Computed values

Compound  Case  Method  Remark  Result
nitrogen substituting for oxygen in amorphous gallium zinc oxide with Ga:Zn = 2:1  at the oxygen site whose three bonds to gallium measured 1.84, 1.86 and 1.87 Å before defect formation  DD-PBE0  a learned potential made the glass; not checked against measurements, and a related check on crystals missed; one site in one model  charge-state transition level (+1/−1) under the CBM 2.20 eV; charge-state transition level (+1/−1) referenced to the VBM 2.46 eV
V_O in a-In-Ga-Zn-O (In:Ga:Zn = 1:2:1)  171-atom supercell, sample 1  HSE06 hybrid DFT  a learned potential made the glass; not checked against measurements; the RPA puts such levels lower in energy  thermodynamic (+2/0) level measured downwards from the conduction band minimum, with the site optimized separately for each charge state -0.16 eV
nitrogen substituting for oxygen in amorphous gallium zinc oxide with Ga:Zn = 5:1  at the oxygen site whose three bonds to gallium measured 1.79, 1.88 and 1.91 Å before defect formation  HSE06 (relaxed in HSE06)  a learned potential made the glass; not checked against measurements, and a related check on crystals missed; one site in one model  charge-state transition level (+1/0) under the CBM 1.90 eV; charge-state transition level (0/−1) under the CBM 1.84 eV; charge-state transition level (+1/−1) referenced to the VBM 1.50 eV; charge-state transition level (+1/0) referenced to the VBM 1.47 eV; charge-state transition level (0/−1) referenced to the VBM 1.53 eV
self-trapped holes (a peroxide at charge +2) in amorphous In-Ga-Zn oxide (In:Ga:Zn = 4:2:3)  on atoms within a few Å of an O site at the top of the valence band, originally bonded to Zn at 1.93 Å, Zn at 2.02 Å, In at 2.06 Å  r2SCAN meta-GGA  a learned potential made the glass; not checked against measurements, and a related check on crystals missed; a single hole may be bound too weakly; one site in one model; the holes would rather be in the valence band  charge-state transition level (+2/+1) under the CBM 1.33 eV; charge-state transition level (+2/+1) referenced to the VBM -0.16 eV
F on O's site in amorphous In-Ga-Zn oxide (In:Ga:Zn = 1:3:6)  at an O site originally bonded to Ga at 1.82 Å, Ga at 1.83 Å, Zn at 1.98 Å  HSE06 hybrid DFT  a learned potential made the glass; not checked against measurements; one site in one model; the ion has left its site, so it's more like an interstitial near a neutral vacancy  charge-state transition level (+1/−1) under the CBM -0.17 eV
Cl_O defect in a-In-Ga-Zn-O with a cation ratio of In:Ga:Zn = 1:1:4  at the oxygen site bound to zinc at 1.91 and 1.92 Å and to indium at 2.08 Å before defect formation  DD-PBE0  a learned potential made the glass; not checked against measurements; one site in one model; includes a lasting rearrangement of the glass  charge-state transition level (+1/−1) under the CBM -0.26 eV
N occupying the oxygen site in a-InGaZnO$_{4}$ cooled from the melt at 3 K/ps  at the oxygen site whose three bonds to indium measured 2.06, 2.09 and 2.10 Å before defect formation  HISS  a learned potential made the glass; not checked against measurements, and a related check on crystals missed; a single hole may be bound too weakly; one site in one model  charge-state transition level (+1/0) under the CBM 1.79 eV; charge-state transition level (0/−1) under the CBM 0.58 eV; charge-state transition level (+1/0) referenced to the VBM 1.77 eV; charge-state transition level (0/−1) referenced to the VBM 2.98 eV
F_O defect in a-In-Ga-Zn-O with a cation ratio of In:Ga:Zn = 3:1:1  O site with bonds of 1.86 Å to Ga, 2.06 Å to Zn, and 2.34 and 2.48 Å to In before substitution  DD-PBE0  a learned potential made the glass; not checked against measurements; one site in one model  charge-state transition level (+1/−1) under the CBM -0.87 eV
amorphous indium zinc oxide (In:Zn = 1:2 in atomic ratio) with interstitial oxygen  site whose q = 0 relaxed structure is a peroxide, In–O distances 2.23 and 2.32 Å to one O and 2.19, 2.29 and 2.41 Å to its partner  HSE06 hybrid DFT  a learned potential made the glass; not checked against measurements, and a related check on crystals missed; the RPA puts such levels lower in energy; one site in one model  charge-state transition level (0/−2) under the CBM 0.71 eV
F_O defect in a-In-Ga-Zn-O with a cation ratio of In:Ga:Zn = 1:4:1  O site, d(O–Zn) = 1.96, 1.98 Å, d(O–Ga) = 2.02 Å and d(O–In) = 2.17 Å in the defect-free cell  DD-PBE0  a learned potential made the glass; not checked against measurements; one site in one model  charge-state transition level (+1/−1) under the CBM 0.21 eV
interstitial H in amorphous Ga-Zn oxide (Ga:Zn = 1:1)  162-atom sample no. 6  DD-PBE0  a learned potential made the glass; not checked against measurements  E$_{CBM}$ − ε(+1/-1) for the lowest-energy site at each q (hydride only at q = -1) 0.08 eV; thermodynamic (+1/-1) level measured downwards from the conduction band minimum, with the site optimized separately for each charge state 0.18 eV
Cl_O defect in a-In-Ga-Zn-O with a cation ratio of In:Ga:Zn = 5:1:6  average over sites  r2SCAN meta-GGA  a learned potential made the glass; not checked against measurements; some sites trap no further electrons; some of its traps are shallow in r2SCAN, and may ionise in a larger cell  charge-state transition level (+1/−1) under the CBM -1.10 eV
N_O defect in a-In-Ga-Zn-O with a cation ratio of In:Ga:Zn = 5:1:3  O site with Ga–O = 1.79 Å, Zn–O = 1.88 Å and In–O = 2.10 Å before defect formation  HSE06 (relaxed in HSE06)  a learned potential made the glass; not checked against measurements, and a related check on crystals missed; the RPA puts such levels lower in energy; one site in one model  charge-state transition level (+1/−1) under the CBM -0.02 eV
N on O's site in amorphous In-Ga oxide (In:Ga = 1:1)  at an O site originally bonded to Ga at 1.82 Å, In at 2.03 Å, Ga at 2.11 Å  HSE06 (relaxed in HSE06)  a learned potential made the glass; not checked against measurements, and a related check on crystals missed; one site in one model; includes a lasting rearrangement of the glass  charge-state transition level (+1/0) under the CBM 0.51 eV; charge-state transition level (0/−1) under the CBM 1.02 eV; charge-state transition level (+1/−1) referenced to the VBM 2.06 eV; charge-state transition level (+1/0) referenced to the VBM 2.32 eV; charge-state transition level (0/−1) referenced to the VBM 1.80 eV
amorphous gallium zinc oxide (Ga:Zn = 1:2 in atomic ratio) with interstitial oxygen  site with a peroxo group for q = 0, binding Ga (1.90 Å) and Zn (2.08 Å) through one O, and two Zn (1.92, 1.98 Å) through the other  HISS  a learned potential made the glass; not checked against measurements, and a related check on crystals missed; one site in one model  charge-state transition level (0/−2) under the CBM 1.40 eV; charge-state transition level (0/−2) referenced to the VBM 2.05 eV
V_O in a-In-Ga-Zn-O (In:Ga:Zn = 3:2:1)  average over sites  DD-PBE0  a learned potential made the glass; not checked against measurements; some of its traps are shallow in r2SCAN, and may ionise in a larger cell  charge-state transition level (+2/0) under the CBM 0.09 eV; depth of the ε(+2/0) transition level below the CBM, after any downhill hop at each charge -0.10 eV; (+2/0) level depth below E$_{C}$, both charge states fixed at one site 0.24 eV